Relaxed structures from a DFT study of an O vacancy near the interface of orthorhombic Hf0.5Zr0.5O2(100) on amorphous SiO2

They can include metastable forms and reference structures, such as a clean host or a free molecule. Learned potentials proposed many of the starting structures, and made any amorphous part.

A reaction's end (H2Hf25O173Si37Zr25), relaxed in r2SCAN under constraints:
262
Lattice="11.3069 0 0 0.0483 11.343 0 0 0 25.8547" pbc="T T T"
O 0.705 1.318 0.021
O 9.685 7.99 0.003
H 4.55 0.992 0.134
O 11.282 10.347 0.067
O 6.852 0.942 0.244
O 2.892 5.966 0.169
O 4.976 7.523 0.219
O 7.273 8.775 0.214
O 9.342 1.931 0.275
O 0.326 6.767 0.334
O 2.563 10.989 0.383
O 4.46 3.679 0.65
Zr 2.699 1.98 0.853
Hf 1.053 4.938 0.929
H 4.542 1.041 0.959
Zr 9.092 4.114 0.951
Hf 3.564 9.3 1.098
Zr 11.297 8.634 1.171
Zr 4.637 5.66 1.251
Zr 6.907 10.551 1.317
Hf 8.238 7.362 1.398
Hf 10.546 0.666 1.462
Hf 5.947 2.66 1.529
O 10.887 3.7 1.843
O 6.592 6.082 1.798
O 8.86 10.746 1.759
O 1.851 8.439 1.876
O 2.025 3.492 2.422
O 5.33 10.121 2.432
O 0.991 1.127 2.521
O 7.745 3.295 2.485
O 8.905 5.624 2.584
O 9.923 7.937 2.552
O 3.333 5.622 2.704
O 4.161 7.976 2.677
O 11.08 10.25 2.69
O 6.418 1.059 2.797
O 7.472 8.71 2.894
O 5.353 4.016 3.04
O 0.743 6.118 2.951
O 3.017 10.714 3.029
O 9.818 1.614 3.139
Zr 0.307 2.867 3.621
Zr 2.437 7.347 3.628
Zr 4.546 0.516 3.669
Zr 7.084 5.121 3.674
Zr 9.312 9.714 3.721
Hf 3.447 4.07 4.021
Hf 10.34 6.302 4.018
Hf 5.652 8.609 3.976
Hf 1.266 10.925 4
Hf 7.981 1.813 4.061
O 3.48 2.005 4.48
O 10.347 4.25 4.526
O 5.862 6.554 4.458
O 1.267 8.811 4.509
O 8.091 11.097 4.508
O 9.597 8.102 5.049
O 0.516 1.313 5.08
O 7.312 3.569 5.09
O 2.766 5.821 5.13
O 5.084 10.328 5.068
O 1.698 3.574 5.247
O 8.498 5.842 5.229
O 3.961 8.083 5.275
O 10.729 10.405 5.274
O 6.208 1.301 5.376
O 4.702 4.257 5.722
O 0.202 6.534 5.727
O 7.003 8.819 5.659
O 2.511 11.105 5.72
O 9.175 2.021 5.782
Zr 2.316 1.825 6.325
Zr 9.129 4.099 6.316
Zr 4.588 6.348 6.291
Zr 0.095 8.645 6.277
Zr 6.87 10.89 6.306
Hf 10.389 0.649 6.637
Hf 8.145 7.437 6.594
Hf 3.669 9.689 6.63
Hf 5.881 2.889 6.687
Hf 1.384 5.15 6.669
O 6.45 6.24 7.108
O 1.944 8.566 7.137
O 4.155 1.753 7.206
O 10.971 3.979 7.178
O 8.701 10.844 7.176
O 0.848 1.136 7.636
O 9.908 7.969 7.649
O 7.645 3.446 7.746
O 3.164 5.669 7.708
O 5.423 10.245 7.684
O 11.056 10.23 7.837
O 8.801 5.703 7.855
O 4.297 7.991 7.876
O 6.545 1.172 8.01
O 2.009 3.407 7.958
O 7.526 8.577 8.329
O 9.782 1.764 8.443
O 5.253 3.971 8.439
O 0.767 6.277 8.357
O 3.078 10.824 8.39
Zr 6.957 5.241 8.928
Zr 2.521 7.45 8.896
Zr 9.232 9.755 8.899
Zr 4.761 0.657 8.989
Zr 0.19 2.905 8.979
Hf 10.226 6.444 9.194
Hf 1.232 10.843 9.166
Hf 5.715 8.724 9.305
Hf 7.945 1.949 9.373
Hf 3.438 4.06 9.369
O 5.705 6.627 9.694
O 1.217 8.783 9.66
O 10.316 4.377 9.836
O 3.537 1.988 10.009
O 8.297 11.295 9.985
O 0.634 1.23 10.139
O 9.618 8.176 10.246
O 2.734 5.843 10.276
O 5.161 10.479 10.284
O 7.306 3.727 10.435
O 8.421 6.003 10.415
O 10.725 10.4 10.378
O 3.901 8.226 10.556
O 6.198 1.476 10.654
O 1.608 3.565 10.651
O 7.039 8.972 10.95
O 11.32 6.568 11.037
O 4.668 4.321 11.07
O 2.265 10.854 11.138
O 9.173 2.23 11.167
Zr 2.185 1.574 11.54
Zr 9.049 4.306 11.517
Zr 4.462 6.428 11.469
Zr 0.154 8.69 11.468
Hf 10.012 0.435 11.684
Zr 6.762 10.982 11.704
Hf 1.239 5.287 11.877
Hf 8.253 7.587 11.851
Hf 5.912 3.067 12.131
O 6.397 6.414 12.169
O 1.853 8.249 12.303
Hf 3.374 9.537 12.324
O 10.869 4.015 12.54
O 0.276 1.501 12.639
O 8.487 11.131 12.615
O 3.016 5.827 12.861
O 9.901 8.215 12.901
O 3.487 0.993 12.978
O 8.787 5.839 13.015
O 10.996 10.357 12.965
O 5.192 10.403 13.116
O 6.103 1.29 13.162
O 4.625 7.779 13.198
O 1.889 3.298 13.292
O 7.451 3.84 13.252
Si 0.275 2.891 13.441
O 7.304 8.329 13.543
O 4.529 3.432 13.591
Si 6.118 7.281 13.583
Si 4.811 0.52 13.8
O 0.802 5.879 13.799
Si 10.346 9.311 14.038
Si 7.813 5.187 14.164
O 2.715 9.887 14.186
Si 2.282 6.142 14.349
Si 3.16 3.524 14.404
O 6.491 6.063 14.632
O 0.316 8.738 14.834
O 11.012 2.692 14.892
O 9.212 9.634 15.147
O 2.887 4.899 15.202
O 2.55 7.463 15.212
Si 1.887 8.948 15.19
O 4.768 0.684 15.424
O 2.841 2.348 15.478
O 8.689 4.999 15.502
O 0.345 0.289 15.985
Si 11.029 1.755 16.211
Si 4.091 1.841 16.366
O 9.515 7.371 16.442
O 5.019 3.185 16.516
O 9.475 1.546 16.612
Si 9.212 8.96 16.638
Si 9.405 5.787 16.734
O 1.801 9.562 16.708
O 10.792 5.013 17.058
Si 0.555 10.493 17.156
O 0.503 2.616 17.335
O 7.467 3.103 17.263
O 7.785 9.156 17.441
O 10.459 9.681 17.405
Si 6.016 3.624 17.713
Si 8.637 2.176 17.841
O 3.679 1.395 17.871
Si 11.036 3.802 18.124
O 6.085 5.2 18.11
O 8.628 5.609 18.125
O 0.876 11.315 18.516
O 7.959 0.985 18.685
O 9.672 3.1 18.69
Si 7.039 8.93 18.898
O 5.546 2.804 19.022
Si 7.315 5.831 19
O 5.418 9.069 19.165
Si 4.255 1.883 19.324
O 7.278 7.399 19.321
O 0.595 4.311 19.359
O 1.132 6.92 19.654
O 7.723 9.988 19.913
Si 8.372 0.097 19.968
Si 0.243 10.95 19.96
O 10 11.291 19.985
O 4.761 0.598 20.137
O 0.444 9.37 20.09
O 3.254 2.697 20.32
Si 1.116 5.452 20.339
O 3.008 8.71 20.329
O 7.439 5.047 20.402
Si 1.47 8.239 20.54
Si 4.61 8.8 20.572
O 2.64 5.178 20.761
O 0.871 0.412 21.16
O 5.04 4.381 21.183
O 7.957 0.891 21.29
Si 3.511 3.964 21.335
O 5.125 7.457 21.329
Si 4.638 0.191 21.703
Si 6.544 4.613 21.672
O 0.222 5.493 21.694
O 4.933 9.948 21.675
O 1.069 7.934 22.086
O 3.189 0.526 22.262
O 7.146 3.248 22.265
Si 1.621 0.704 22.54
Si 7.192 1.654 22.457
O 5.715 1.01 22.594
O 6.475 5.779 22.8
Si 0.465 6.621 22.839
O 3.211 3.772 22.916
Si 5.43 7.023 22.862
O 1.233 2.2 23.043
O 4.076 6.648 23.648
O 10.403 6.771 23.68
O 6.134 8.218 23.722
O 1.265 11.003 23.719
O 8.053 1.431 23.813
O 1.609 6.234 23.892
Si 2.349 2.929 24.003
O 3.192 1.769 24.716
Si 2.842 6.937 24.691
O 2.692 8.463 25.195
Si 7.927 1.88 25.334
Si 10.189 6.441 25.268
Si 5.863 8.595 25.256
Si 1.235 11.206 25.31
O 1.83 3.649 25.399
O 10.659 4.784 25.511
O 7.335 3.351 25.728
O 5.205 10.019 25.672
O 8.63 5.893 25.798

A reaction's end (H2Hf25O173Si37Zr25), relaxed in r2SCAN:
262
Lattice="11.3069 0 0 0.0483 11.343 0 0 0 25.8547" pbc="T T T"
O 0.715 1.29 0.01
O 9.697 7.99 0.002
O 11.264 10.329 0.062
O 6.864 0.974 0.205
O 2.892 5.984 0.17
O 4.969 7.574 0.217
O 7.282 8.804 0.223
O 9.36 1.948 0.263
O 0.343 6.768 0.337
O 2.554 10.951 0.369
O 4.536 3.817 0.556
H 4.572 1.225 0.801
Zr 2.702 1.899 0.882
Hf 1.073 4.93 0.934
Zr 9.089 4.121 0.96
Hf 3.577 9.26 1.03
Zr 11.298 8.627 1.182
Zr 4.636 5.713 1.288
Zr 6.852 10.608 1.301
Hf 5.874 2.649 1.399
Hf 8.238 7.38 1.392
Hf 10.527 0.661 1.45
O 6.598 6.129 1.795
O 8.818 10.769 1.756
O 10.884 3.717 1.852
O 1.863 8.481 1.878
H 4.069 2.095 2.395
O 2.009 3.473 2.436
O 0.962 1.129 2.509
O 7.712 3.283 2.451
O 5.313 10.11 2.451
O 8.897 5.623 2.584
O 9.911 7.946 2.554
O 3.258 5.613 2.688
O 4.16 7.947 2.656
O 11.058 10.257 2.686
O 6.339 1.076 2.761
O 7.469 8.697 2.912
O 5.327 4.084 2.998
O 0.721 6.153 2.952
O 3.022 10.859 3.023
O 9.797 1.62 3.127
Zr 0.288 2.871 3.619
Zr 7.066 5.115 3.647
Zr 2.423 7.348 3.623
Zr 4.574 0.501 3.749
Zr 9.283 9.725 3.709
Hf 7.95 1.82 4.027
Hf 3.443 4.074 4.018
Hf 10.319 6.312 4.019
Hf 5.65 8.596 3.966
Hf 1.252 10.94 3.996
O 10.339 4.26 4.528
O 5.847 6.552 4.452
O 1.268 8.835 4.503
O 8.045 11.102 4.487
O 3.51 2.013 4.572
O 9.58 8.11 5.048
O 0.508 1.313 5.075
O 7.295 3.563 5.068
O 2.763 5.821 5.124
O 5.063 10.335 5.078
O 1.685 3.577 5.245
O 8.481 5.842 5.229
O 3.95 8.092 5.268
O 10.704 10.414 5.266
O 6.185 1.296 5.371
O 4.702 4.271 5.719
O 0.198 6.548 5.721
O 6.978 8.823 5.665
O 2.497 11.106 5.724
O 9.155 2.019 5.757
Zr 2.307 1.835 6.335
Zr 9.113 4.096 6.303
Zr 4.579 6.355 6.287
Zr 0.078 8.656 6.266
Zr 6.865 10.89 6.317
Hf 10.374 0.658 6.629
Hf 8.133 7.437 6.59
Hf 3.644 9.686 6.641
Hf 5.862 2.893 6.684
Hf 1.369 5.153 6.661
O 6.438 6.248 7.109
O 1.927 8.563 7.136
O 4.144 1.762 7.233
O 10.955 3.981 7.172
O 8.693 10.847 7.168
O 0.828 1.138 7.639
O 9.898 7.97 7.644
O 7.627 3.447 7.734
O 3.15 5.67 7.701
O 5.407 10.247 7.685
O 11.043 10.232 7.83
O 8.788 5.704 7.851
O 4.281 7.992 7.877
O 6.537 1.168 8.005
O 1.994 3.41 7.958
O 7.515 8.586 8.326
O 9.764 1.77 8.432
O 5.242 3.977 8.436
O 0.755 6.272 8.356
O 3.063 10.827 8.393
Zr 6.947 5.243 8.925
Zr 2.506 7.445 8.895
Zr 9.223 9.753 8.897
Zr 4.752 0.657 8.994
Zr 0.176 2.907 8.976
Hf 10.214 6.444 9.19
Hf 1.215 10.848 9.164
Hf 5.703 8.723 9.305
Hf 7.934 1.949 9.368
Hf 3.428 4.057 9.368
O 5.697 6.629 9.693
O 1.205 8.784 9.655
O 10.305 4.378 9.834
O 3.526 1.988 10.014
O 8.285 11.294 9.977
O 0.616 1.232 10.142
O 9.609 8.176 10.242
O 2.726 5.84 10.274
O 5.146 10.475 10.29
O 7.298 3.725 10.431
O 8.411 6.003 10.413
O 10.713 10.4 10.374
O 3.891 8.223 10.554
O 6.187 1.475 10.651
O 1.596 3.564 10.65
O 7.03 8.971 10.948
O 11.312 6.568 11.033
O 4.66 4.319 11.068
O 2.251 10.855 11.136
O 9.165 2.229 11.161
Zr 2.174 1.573 11.542
Zr 9.04 4.306 11.513
Zr 4.455 6.427 11.468
Zr 0.148 8.69 11.464
Hf 10.008 0.437 11.682
Zr 6.754 10.98 11.703
Hf 8.246 7.586 11.849
Hf 1.23 5.287 11.874
Hf 5.904 3.066 12.13
O 6.391 6.411 12.167
O 1.846 8.249 12.298
Hf 3.369 9.538 12.316
O 10.861 4.014 12.54
O 0.266 1.501 12.642
O 8.48 11.132 12.61
O 3.008 5.825 12.857
O 9.896 8.215 12.898
O 3.479 0.991 12.978
O 8.781 5.839 13.011
O 10.992 10.357 12.96
O 5.186 10.401 13.115
O 6.095 1.289 13.161
O 7.446 3.839 13.249
O 4.619 7.776 13.196
O 1.885 3.294 13.293
Si 0.27 2.893 13.442
O 7.298 8.327 13.541
O 4.524 3.431 13.592
Si 6.113 7.279 13.582
Si 4.804 0.517 13.801
O 0.796 5.876 13.798
Si 10.345 9.31 14.034
Si 7.81 5.186 14.161
O 2.713 9.885 14.18
Si 2.276 6.138 14.346
Si 3.156 3.521 14.406
O 6.489 6.061 14.631
O 0.315 8.737 14.828
O 11.019 2.695 14.897
O 9.214 9.634 15.145
O 2.882 4.897 15.2
O 2.548 7.46 15.208
Si 1.887 8.945 15.185
O 4.763 0.679 15.426
O 2.844 2.348 15.486
O 8.691 4.997 15.497
O 0.356 0.289 15.988
Si 11.043 1.756 16.214
Si 4.093 1.837 16.373
O 9.524 7.369 16.437
O 5.03 3.175 16.522
O 9.49 1.549 16.616
Si 9.22 8.957 16.635
Si 9.412 5.784 16.727
O 1.805 9.557 16.703
O 10.8 5.01 17.051
Si 0.564 10.49 17.156
O 0.519 2.617 17.337
O 7.478 3.095 17.277
O 7.793 9.153 17.435
O 10.466 9.68 17.404
Si 6.024 3.613 17.721
Si 8.656 2.175 17.849
O 3.682 1.394 17.88
Si 11.054 3.806 18.122
O 6.091 5.191 18.113
O 8.635 5.604 18.116
O 0.893 11.306 18.518
O 7.991 0.975 18.689
O 9.692 3.103 18.695
Si 7.059 8.926 18.896
O 5.555 2.792 19.03
Si 7.324 5.826 18.994
O 5.44 9.073 19.172
Si 4.264 1.872 19.336
O 0.624 4.322 19.346
O 7.289 7.393 19.313
O 1.194 6.918 19.668
O 7.76 9.973 19.91
Si 8.404 0.085 19.971
Si 0.275 10.948 19.97
O 10.032 11.288 20.004
O 4.765 0.582 20.145
O 0.478 9.369 20.111
O 3.273 2.683 20.348
Si 1.133 5.449 20.35
O 7.454 5.048 20.397
O 3.04 8.729 20.358
Si 1.507 8.239 20.56
Si 4.645 8.803 20.585
O 2.634 5.146 20.83
O 0.915 0.425 21.156
O 5.055 4.382 21.182
O 7.975 0.875 21.288
O 5.15 7.451 21.332
Si 3.536 3.941 21.372
Si 4.67 0.182 21.717
Si 6.562 4.611 21.668
O 0.199 5.506 21.677
O 4.992 9.943 21.688
O 1.097 7.924 22.102
O 7.174 3.247 22.246
O 3.224 0.489 22.297
Si 7.221 1.655 22.448
Si 1.654 0.685 22.55
O 5.741 1.021 22.593
O 6.496 5.771 22.801
Si 0.47 6.611 22.838
Si 5.452 7.013 22.865
O 3.288 3.727 22.961
O 1.302 2.177 23.085
O 4.094 6.641 23.646
O 10.417 6.772 23.687
O 6.162 8.206 23.724
O 1.264 10.975 23.71
O 8.098 1.444 23.794
O 1.62 6.191 23.877
Si 2.421 2.892 24.052
Si 2.844 6.915 24.671
O 3.255 1.738 24.794
O 2.686 8.45 25.157
Si 5.889 8.618 25.245
Si 7.953 1.902 25.311
Si 10.206 6.438 25.275
Si 1.223 11.172 25.301
O 1.871 3.607 25.442
O 10.677 4.783 25.517
O 5.223 10.042 25.648
O 7.349 3.369 25.702
O 8.644 5.897 25.802

A reaction's end (H2Hf25O173Si37Zr25), relaxed in HSE06:
262
Lattice="11.3069 0 0 0.0483 11.343 0 0 0 25.8547" pbc="T T T"
O 0.711 1.343 0.036
O 5.217 7.172 0.024
O 9.703 7.965 0.014
O 11.329 10.341 0.104
O 6.905 0.874 0.238
O 2.924 5.952 0.197
O 7.307 8.752 0.203
O 9.357 1.934 0.266
O 0.334 6.758 0.381
O 2.591 11.083 0.361
O 4.449 3.697 0.621
H 4.615 1.243 0.691
Zr 2.8 2.004 0.783
Hf 1.081 4.921 0.919
Zr 9.105 4.087 0.976
Zr 11.286 8.618 1.196
Hf 3.532 9.465 1.213
Zr 4.673 5.638 1.277
Zr 6.887 10.497 1.317
Hf 5.895 2.596 1.43
Hf 8.238 7.331 1.399
Hf 10.539 0.655 1.473
O 8.833 10.746 1.777
O 10.893 3.715 1.867
O 6.616 6.08 1.875
O 1.832 8.521 1.933
H 4.061 1.972 2.368
O 2.027 3.481 2.416
O 7.736 3.269 2.473
O 5.328 10.156 2.499
O 0.948 1.107 2.556
O 8.915 5.593 2.595
O 9.9 7.93 2.559
O 4.187 7.967 2.608
O 3.324 5.633 2.719
O 11.047 10.236 2.704
O 6.33 1.084 2.799
O 7.457 8.72 2.871
O 5.34 4.036 2.993
O 0.755 6.158 2.973
O 3.031 10.789 3.016
O 9.806 1.623 3.134
Zr 0.309 2.85 3.613
Zr 2.445 7.339 3.602
Zr 7.078 5.083 3.664
Zr 9.288 9.704 3.716
Zr 4.588 0.488 3.789
Hf 7.963 1.801 4.04
Hf 3.448 4.078 4.022
Hf 10.337 6.286 4.021
Hf 5.655 8.573 3.974
Hf 1.246 10.919 4.01
O 10.367 4.24 4.542
O 5.872 6.542 4.471
O 1.291 8.814 4.535
O 8.07 11.088 4.5
O 3.528 2.01 4.563
O 9.592 8.092 5.045
O 0.52 1.303 5.091
O 7.304 3.535 5.083
O 2.765 5.817 5.131
O 5.076 10.308 5.089
O 1.701 3.56 5.234
O 8.496 5.812 5.229
O 3.966 8.069 5.252
O 10.722 10.393 5.266
O 6.188 1.261 5.383
O 7.009 8.819 5.644
O 4.718 4.272 5.711
O 0.195 6.539 5.733
O 2.536 11.117 5.698
O 9.17 2.012 5.763
Zr 2.313 1.824 6.325
Zr 9.128 4.074 6.303
Zr 4.585 6.337 6.282
Zr 0.088 8.632 6.263
Zr 6.879 10.862 6.318
Hf 10.386 0.643 6.633
Hf 8.142 7.416 6.586
Hf 3.648 9.67 6.638
Hf 5.87 2.877 6.685
Hf 1.375 5.142 6.658
O 6.439 6.249 7.114
O 1.929 8.567 7.144
O 4.141 1.768 7.234
O 10.959 3.979 7.181
O 8.698 10.845 7.175
O 0.845 1.127 7.633
O 9.902 7.96 7.64
O 7.637 3.439 7.732
O 3.158 5.664 7.694
O 5.413 10.237 7.671
O 8.787 5.692 7.844
O 11.046 10.22 7.824
O 1.994 3.402 7.944
O 4.279 7.982 7.866
O 6.532 1.161 8
O 0.77 6.273 8.347
O 7.528 8.593 8.306
O 9.784 1.77 8.424
O 5.257 3.979 8.422
O 3.076 10.824 8.374
Zr 6.953 5.23 8.913
Zr 2.509 7.434 8.885
Zr 9.236 9.738 8.885
Zr 4.753 0.644 8.978
Zr 0.186 2.893 8.965
Hf 10.222 6.425 9.181
Hf 1.227 10.83 9.159
Hf 5.715 8.713 9.291
Hf 7.942 1.936 9.358
Hf 3.437 4.043 9.354
O 5.718 6.623 9.684
O 1.223 8.774 9.657
O 10.326 4.365 9.834
O 3.544 1.977 10.008
O 8.318 11.287 9.97
O 0.63 1.222 10.126
O 9.615 8.163 10.227
O 2.741 5.831 10.256
O 5.171 10.471 10.259
O 7.311 3.718 10.416
O 8.426 5.983 10.398
O 10.726 10.381 10.362
O 3.901 8.207 10.54
O 6.206 1.462 10.632
O 1.613 3.55 10.628
O 7.043 8.974 10.929
O 4.675 4.322 11.044
O 11.325 6.564 11.014
O 9.17 2.226 11.144
O 2.275 10.859 11.117
Zr 4.464 6.417 11.443
Zr 0.139 8.673 11.447
Zr 2.176 1.563 11.522
Zr 9.048 4.291 11.497
Hf 9.999 0.425 11.662
Zr 6.754 10.976 11.683
Hf 8.244 7.573 11.829
Hf 1.236 5.272 11.855
Hf 5.912 3.061 12.107
O 6.392 6.405 12.148
O 1.831 8.258 12.284
Hf 3.363 9.52 12.308
O 10.863 4.002 12.526
O 0.272 1.496 12.619
O 8.467 11.142 12.59
O 3.01 5.831 12.828
O 9.895 8.204 12.879
O 10.973 10.345 12.937
O 3.471 0.999 12.961
O 8.782 5.826 12.984
O 6.089 1.285 13.129
O 5.178 10.41 13.08
O 7.451 3.837 13.227
O 4.623 7.766 13.168
O 1.886 3.294 13.268
Si 0.275 2.881 13.426
O 7.296 8.316 13.516
O 4.524 3.429 13.558
Si 6.114 7.27 13.559
Si 4.797 0.522 13.772
O 0.806 5.866 13.77
Si 10.337 9.3 14.016
Si 7.811 5.184 14.138
O 2.716 9.874 14.17
Si 2.281 6.139 14.318
Si 3.161 3.524 14.374
O 6.488 6.055 14.604
O 0.31 8.741 14.809
O 11.033 2.683 14.882
O 9.209 9.624 15.127
O 2.895 4.901 15.166
O 2.536 7.457 15.188
Si 1.879 8.944 15.171
O 4.765 0.687 15.393
O 2.848 2.357 15.454
O 8.687 5.016 15.478
O 0.352 0.306 16.006
Si 11.034 1.771 16.216
Si 4.095 1.843 16.339
O 9.509 7.377 16.439
O 5.024 3.182 16.493
O 9.478 1.567 16.601
Si 9.211 8.964 16.624
Si 9.392 5.795 16.721
O 1.791 9.559 16.686
O 10.775 5.022 17.056
O 7.461 3.098 17.25
Si 0.556 10.492 17.153
O 0.492 2.64 17.342
O 7.787 9.172 17.422
O 10.459 9.684 17.385
Si 6.011 3.621 17.695
O 3.678 1.394 17.838
Si 8.635 2.182 17.831
Si 11.017 3.821 18.131
O 6.074 5.193 18.1
O 8.605 5.61 18.102
O 0.883 11.29 18.525
O 7.973 0.988 18.678
O 9.656 3.111 18.683
Si 7.035 8.944 18.875
O 5.537 2.796 18.994
Si 7.299 5.84 18.983
O 5.416 9.086 19.139
Si 4.247 1.878 19.293
O 7.265 7.409 19.28
O 0.546 4.336 19.381
O 1.118 6.925 19.677
O 7.723 9.995 19.893
Si 8.379 0.1 19.961
Si 0.243 10.941 19.968
O 10.004 11.285 19.98
O 4.739 0.596 20.11
O 0.441 9.366 20.113
O 3.252 2.694 20.29
O 3.009 8.706 20.318
O 7.43 5.076 20.393
Si 1.123 5.457 20.352
Si 4.612 8.809 20.546
Si 1.474 8.24 20.555
O 2.664 5.171 20.691
O 0.862 0.402 21.173
O 5.05 4.358 21.167
O 7.972 0.898 21.282
Si 3.517 3.963 21.294
O 5.147 7.475 21.294
O 4.931 9.959 21.645
Si 4.638 0.198 21.678
Si 6.543 4.628 21.664
O 0.304 5.487 21.751
O 1.085 7.944 22.102
O 7.162 3.265 22.246
O 3.192 0.518 22.254
Si 7.199 1.67 22.438
Si 1.628 0.692 22.543
O 5.721 1.026 22.548
O 6.452 5.795 22.785
Si 5.429 7.059 22.837
O 3.19 3.788 22.87
Si 0.508 6.637 22.881
O 1.252 2.183 23.056
O 4.04 6.716 23.573
O 10.43 6.751 23.703
O 6.135 8.268 23.678
O 1.277 11.006 23.737
O 8.049 1.445 23.8
Si 2.378 2.933 23.977
O 1.628 6.324 23.975
O 3.261 1.802 24.696
Si 2.919 6.96 24.745
Si 7.941 1.851 25.332
Si 10.214 6.419 25.29
O 2.848 8.458 25.332
Si 5.899 8.468 25.255
Si 1.234 11.244 25.321
O 1.862 3.643 25.376
O 10.682 4.771 25.533
O 7.317 3.305 25.751
O 8.657 5.859 25.824
O 5.196 9.835 25.797
